First-principles data

Q: What does PBEsol give for Ga6P5Sb (Cm) (remark: doubtful)?
A: The average electron effective mass is 0.25 m_e.

Task: estimate the HSE06 result for a (11-20)-oriented surface of MgPbSSe (P-6m2) (6.0-Å-thick slab).
Answer: electron affinity (EA) 4.09 eV

Q: What does PBEsol give for the (100) surface of In2AlN2As (Imm2) (5.5 Å film)?
A: The ionisation energy is 5.19 eV.

Task: estimate the HSE12 result for NaAlP2Se6 (C2).
Answer: calculated bandgap energy 3.23 eV

Q: What does PBEsol give for an In dopant on a Cd site (In_{Cd}) in Cd2CsRbSb2 (P4mm) (1-in-8 replacement)?
A: The substitution energy is 0.06 eV.

Q: What does r²SCAN give for a Fe dopant on a Pt site (Fe_{Pt}) in Al3CuNi3Pt (P4mm) (1-in-4 replacement)?
A: The lattice constant a is 2.871 angstrom, the c-axis lattice parameter is 11.71 angstrom, the avg. dopant–NN distance (14 neighbors) is 2.733 angstrom and the change in average atomic volume is -0.613 %.

Q: What does PBEsol+D3 give for a (110)-oriented surface of AuLa3S6 (P-1) (10.7-Å-thick slab) (remark: doubtful: the cells may differ in a second way, such as a distortion that only some of them made, so their differences needn't come from the stated change)?
A: The ionisation energy is 5.21 eV.

Task: estimate the r2SCAN+SOC result for a neutral Y vacancy (V_{Y}) in La3ScSe8Y3 (R-3m) (periodic cell with 30 atoms).
Answer: density of states within about 0.4 eV of the Fermi energy 0.425 states/eV per atom